Calculated properties

crystal & case & functional & remark & result \\
\hline
hydroxylated α-cristobalite SiO2(101) (single silanols, 4.9 OH/nm²) & reaction Ge-O-H* + AlMe3 → Ge-O-AlMe2* + CH4 (next cycle's ligand exchange; following O-H* + GeCl4 → O-GeCl3* + HCl and then O-GeCl3* + H2O → O-GeCl2(OH)* + HCl and then O-GeCl2(OH)* + H2O → O-GeCl(OH)2* + HCl and then O-GeCl(OH)2* + H2O → O-Ge(OH)3* + HCl; the grafted Ge is bonded to one O of the surface), 1.63 nm² surface cell & r2SCAN+rVV10 & not checked against measurements & adsorption energy before reaction (negative if bound) -1.24 eV; reaction energy (from the separated reactants to the separated products) -2.00 eV; reaction energy (from the separated reactants to the separated products, at the best site found) -2.67 eV; reaction energy (from the separated reactants to the adsorbed products, before desorption) -2.33 eV; desorption energy of the gaseous product 0.32 eV \\
Si(100)-(2×1), with one H on each dimer atom & etch step (*Si)2(*SiH)SiH + HCl(g) → (*Si)2SiHCl + *SiH2 (HCl breaking the Si-Si dimer bond; doped with P; P in place of a subsurface Si, two bonds from the site), 1.18 nm² cell & RPBE//r2SCAN+rVV10 & not checked against measurements; a state is metallic, and so sensitive to the k-mesh & adsorption energy before reaction (negative if bound) 0.15 eV \\
amorphous Si3N4 with 4.3 NH2 and 4.3 NH per nm² & etch step (*N)3Si(NH2) + HCl(g) → (*N)3SiCl + NH3(g) (HCl replacing NH2), at the Si that starts bonded to N at 1.73, N at 1.73, N at 1.79 and N at 1.79 Å, whose 1.73 Å bond breaks, 1.16 nm² cell & HSE06-D3(BJ)//r2SCAN+rVV10 & not checked against measurements; a proton is already shared or passed in the adsorbed state; one patch of a glass that a learned potential made; one site of one small amorphous model; the surface is metastable, as it has a lower form & adsorption energy before reaction (negative if bound) -1.39 eV \\
(111)-oriented germanium in which every top surface atom carries one H atom & etch step (*Ge)SiH2Cl + HF(g) → *GeH + SiH2ClF(g) (HF breaking the last Si-Ge back bond), 1.25 nm² supercell & HSE06-D3(BJ)//r2SCAN+rVV10 with a CCSD(T) cluster correction & not checked against measurements & adsorption energy before reaction (negative if bound) -0.18 eV; reaction energy (from the separated reactants to the separated products) -0.88 eV; reaction energy (from the separated reactants to the adsorbed products, before desorption) -1.12 eV; desorption energy of the gaseous product 0.24 eV \\